DFT results

Compound  Space group  Theory  Average distance from Pt to its 12 nearest neighbors [Å]
In4PdPt7  P-1  DFT-r2SCAN  2.871